Calculated properties

Within r²SCAN+rVV10, a gain peak (mostly the antisymmetric C-H stretch of CH3 bonded to Si) in the infrared difference spectrum (after less before, reacting groups only, field normal to the surface, 20 cm-1 line width) of the step O-H* + SiMe3(NMe2) → O-SiMe3* + HNMe2 on hydroxylated α-Al2O3(0001), with 15.3 bridging OH per nm² (1.4 nm² cell) (remark: not checked against measurements; the product may have lower forms) is found to have a height-matched single-line IR intensity gained per simulation cell of 22 km/mol.
Within r²SCAN+rVV10, a gain peak (mostly the bend of OH bonded to Si) in the infrared difference spectrum (after less before, reacting groups only, field normal to the surface, 20 cm-1 line width) of the step O-SiH2I* + H2O → O-SiH2(OH)* + HI (earlier: SiH2I2 binds at O-H and loses I as HI) on α-cristobalite SiO2(101) slab bearing 4.9 single silanols (≡Si-OH) per square nanometer of surface (1.6 nm² per periodic cell) (remark: not checked against measurements; the product may have lower forms) is found to have a height-matched single-line IR intensity gained per simulation cell of 3.8 km/mol.
Within r²SCAN+rVV10, a gain peak (mostly the antisymmetric N-H stretch of NH2 bonded to Si) in the infrared difference spectrum (after less before, reacting groups only, field normal to the surface, 20 cm-1 line width) of the step N-H* + SiMe3(NMe2) → N-SiMe3* + HNMe2 on Si(100)-(2×1) with 0.5 ML NH2 and 0.5 ML H (one of each on every dimer, NH2 all on one side of the row) (1.2 nm² per periodic cell) (remark: not checked against measurements; this method's intensities are noisy on Si and Ge, and weak ones by twofold or more; the product may have lower forms) is found to have a height-matched single-line IR intensity gained per simulation cell of 2.3 km/mol.
Within r²SCAN+rVV10, a gain peak (mostly the O-H stretch of weakly hydrogen-bonded OH bonded to Ge; the lower in wavenumber of 2 such) in the infrared difference spectrum (after less before, reacting groups only, field normal to the surface, 20 cm-1 line width) of the step O-H* + SiMe3(NMe2) → O-SiMe3* + HNMe2 on Ge(100)-(2×1) with 0.5 ML OH and 0.5 ML H (one of each on every dimer, OH all on one side of the row) (1.3 nm² per periodic cell) (remark: not checked against measurements; this method's intensities are noisy on Si and Ge, and weak ones by twofold or more; the product may have lower forms) is found to have a height-matched single-line IR intensity gained per simulation cell of 7.8 km/mol.
Within r²SCAN+rVV10, a gain peak (mostly the antisymmetric deformation of CH3 bonded to N; the lower in wavenumber of 2 such) in the infrared difference spectrum (after less before, reacting groups only, field normal to the surface, 20 cm-1 line width) of the step SiMe3(NMe2) → SiMe3* + NMe2* on bare AlN(10-10) (0.9 nm² per periodic cell) (remark: not checked against measurements; the product may have lower forms) is found to have a height-matched single-line IR intensity gained per simulation cell of 2.4 km/mol.
A gain peak (mostly the bend of CH bonded to two C; the highest in wavenumber of 3 such) in the infrared difference spectrum (after less before, reacting groups only, field normal to the surface, 20 cm-1 line width) of the step OH* + aniline → NHPh* + H2O on hydroxylated monoclinic HfO2(-111), with 2.3 terminal OH and 2.3 bridging OH per nm² (1.3 nm² cell) was studied in r²SCAN+rVV10 (remark: not checked against measurements; the product may have lower forms), where its height-matched single-line IR intensity gained per simulation cell equals 17 km/mol.
Within r²SCAN+rVV10, a gain peak (mostly the rock of CH3 bonded to N) in the infrared difference spectrum (after less before, reacting groups only, field normal to the surface, 20 cm-1 line width) of the step N-H* + Hf(NMe2)4 → N-Hf(NMe2)3* + HNMe2 on β-Si3N4(0001) with 6.0 NH2/nm² and 6.0 NH/nm² (1.5 nm² per periodic cell) (remark: not checked against measurements; the product may have lower forms) is found to have a height-matched single-line IR intensity gained per simulation cell of 12 km/mol.